First-principles data

When unstrained Ag (Fm-3m) is measured, the density is 10490 kg/m³ (>99% pure). Calculations on hcp elemental silver (space group P63/mmc) (-1% biaxial strain in the (11-20) plane) with r²SCAN yield a mass per unit volume of 10.42 g/cm³, an average nearest-neighbor distance of 2.874 Å, a shortest Ag–neighbor distance in the first coordination shell of 2.874 Å, a distance from Ag to its farthest first-shell neighbor of 2.926 Å and a strain along the (11-20) plane normal of 1.366 %. Calculations on C2 Ge6 Si7 Sn1 (space group Imm2) with HSE06 yield a calculated band gap Eg of 0.00 eV. Calculations on Ag8 F6 S1 (space group R-3) (+1.5% biaxial strain in the (10-10) plane) with PET-MAD-S 1.6 (machine-learned potential) yield an E_strain of 0.411 meV/atom and a mean in-plane normal stress in the tension-positive convention of 0.326 GPa. Calculations on GaAlO2 (space group R-3m) (-1.2% uniaxial strain along [1-100]) with mBEEF yield a D(E) averaged from about 0.2 eV below to about 0.2 eV above EF of 0.021 states/eV per atom, an E_strain of 1.211 meV/atom and an applied uniaxial stress (σ > 0 for tension) of -4.069 GPa.